DFT results

## MgIn (P4/mmm)
r2SCAN results
% change in a per 1% change in cell volume: 0.35
linear strain along c (%) per 1% increase in volume: 0.30

## Bi3Te2S (P-3m1)
r²SCAN+rVV10 results
% change in a per 1% change in cell volume: 0.13
linear strain along c (%) per 1% increase in volume: 0.74

## BaMnP2O7 (P-1)
r²SCAN+U results
% change in a per 1% change in cell volume: 0.06
axial strain ε_b (%) at a volume strain of 1%: 0.75
linear strain along c (%) per 1% increase in volume: 0.25

## Nd2Mo2O7 (I41/a)
r²SCAN+U results
% change in a per 1% change in cell volume: 0.33
linear strain along c (%) per 1% increase in volume: 0.34

## Ta4BTe8 (Pbam)
r²SCAN+rVV10 results
% change in a per 1% change in cell volume: 0.70
axial strain ε_b (%) at a volume strain of 1%: 0.13
linear strain along c (%) per 1% increase in volume: 0.17

## GdZnSn2 (P4/nmm)
r2SCAN results
% change in a per 1% change in cell volume: 0.26
linear strain along c (%) per 1% increase in volume: 0.49

## NiSnO3 (R3c)
r²SCAN+U results
% change in a per 1% change in cell volume: 0.30
linear strain along c (%) per 1% increase in volume: 0.41

## stannite-type copper cadmium tin selenide
r2SCAN results
% change in a per 1% change in cell volume: 0.32
linear strain along c (%) per 1% increase in volume: 0.35

## tungsten sulfoselenide (WSeS) (P-6m2)
r²SCAN+rVV10 results
% change in a per 1% change in cell volume: 0.11
linear strain along c (%) per 1% increase in volume: 0.78

## YAl2Si2 (P-3m1)
r2SCAN results
% change in a per 1% change in cell volume: 0.33
linear strain along c (%) per 1% increase in volume: 0.33

## huntite CaMg3(CO3)4
r2SCAN results
% change in a per 1% change in cell volume: 0.21
linear strain along c (%) per 1% increase in volume: 0.57

## Be2TeS (I-42d)
r2SCAN results
% change in a per 1% change in cell volume: 0.34
linear strain along c (%) per 1% increase in volume: 0.32

## BaY2S4 (Pnma)
r²SCAN+rVV10 results
% change in a per 1% change in cell volume: 0.43
axial strain ε_b (%) at a volume strain of 1%: 0.28
linear strain along c (%) per 1% increase in volume: 0.29

## Ti2SnO6 (P-31m)
r2SCAN results
% change in a per 1% change in cell volume: 0.27
linear strain along c (%) per 1% increase in volume: 0.47

## Ba2SiTe4 (P21/m)
r²SCAN+rVV10 results
% change in a per 1% change in cell volume: 0.53
axial strain ε_b (%) at a volume strain of 1%: 0.31
linear strain along c (%) per 1% increase in volume: 0.10

## trivanadium tetrasulfide (V3S4) (P63/m)
r2SCAN results
remark: In frozen waves, with the same functional and other k-points, the mode nearest to the one at 99 cm⁻¹ lies at 85, so that frequency is doubtful
% change in a per 1% change in cell volume: 0.36
linear strain along c (%) per 1% increase in volume: 0.28

## La3GaO6 (Cmc21)
r2SCAN results
% change in a per 1% change in cell volume: 0.38
axial strain ε_b (%) at a volume strain of 1%: 0.39
linear strain along c (%) per 1% increase in volume: 0.23

## FeTi3S6 (P-31c)
r2SCAN results
remark: In frozen waves, with the same functional and other k-points, the mode nearest to the one at 73 cm⁻¹ lies at 84, so that frequency is doubtful; In frozen waves, with the same functional and other k-points, the mode nearest to the one at 102 cm⁻¹ lies at 116, so that frequency is doubtful
% change in a per 1% change in cell volume: 0.36
linear strain along c (%) per 1% increase in volume: 0.28

## LaAuGe (P63mc)
r2SCAN results
% change in a per 1% change in cell volume: 0.18
linear strain along c (%) per 1% increase in volume: 0.64

## Ag2MgSnS4 (I-4)
r2SCAN results
% change in a per 1% change in cell volume: 0.33
linear strain along c (%) per 1% increase in volume: 0.35

## γ-TiCu
r2SCAN results
% change in a per 1% change in cell volume: 0.35
linear strain along c (%) per 1% increase in volume: 0.31

## Ba5Ru2O10 (P63/mmc)
r2SCAN results
% change in a per 1% change in cell volume: 0.45
linear strain along c (%) per 1% increase in volume: 0.10

## scheelite-type barium tungstate
r2SCAN results
% change in a per 1% change in cell volume: 0.28
linear strain along c (%) per 1% increase in volume: 0.45

## LaPtSi2 (Cmcm)
r2SCAN results
% change in a per 1% change in cell volume: 0.39
axial strain ε_b (%) at a volume strain of 1%: 0.27
linear strain along c (%) per 1% increase in volume: 0.35